Computed values

Cleavage through a sheet of interstitial H in the (110) plane of InP (F-43m) (2.03 H per nm² or 1 per 2 primitive cells of the plane, neutral cell, cut between atomic planes 2.09 Å apart, with In and P outermost on both sides) was studied in DFT (r2SCAN), where its traction (at a rigid opening of 0.25 Å) equals 9.31 GPa, its traction (at a rigid opening of 0.45 Å) equals 12.3 GPa, its traction (at a rigid opening of 0.61 Å) equals 12.8 GPa, its traction (at a rigid opening of 0.65 Å) equals 12.8 GPa, its traction (at a rigid opening of 0.9 Å) equals 11.7 GPa and its traction (at a rigid opening of 1.4 Å) equals 7.34 GPa.

Within DFT (r2SCAN), cleavage on the (01-12) plane of Y (P63/mmc) (cut between atomic planes 1.42 Å apart) (remark: a lower, probably false magnetic state was set aside) is found to have a traction (at a rigid opening of 0.15 Å) of 3.20 GPa, a traction (at a rigid opening of 0.3 Å) of 5.57 GPa, a traction (at a rigid opening of 0.45 Å) of 7.17 GPa, a traction (at a rigid opening of 0.6 Å) of 8.13 GPa, a traction (at a rigid opening of 0.8 Å) of 8.73 GPa and a traction (at a rigid opening of 1 Å) of 8.89 GPa.

Within DFT (r2SCAN), cleavage along the (110) plane of vanadium nitride (VN) (No. 225) (vanadium and nitrogen in the top layer of each fracture surface, split between planes spaced 1.45 Å apart) (remark: in r2SCAN the structure is unstable, or nearly so, even before it's strained; r2SCAN probably overstates the clean faces' magnetism) is found to have a traction (at a rigid opening of 1.05 Å) of 27.9 GPa, a traction (at a rigid opening of 1.4 Å) of 18.1 GPa, a traction (at a rigid opening of 1.9 Å) of 9.90 GPa, a traction (at a rigid opening of 2.6 Å) of 4.50 GPa and a traction (at a rigid opening of 3.6 Å) of 1.44 GPa.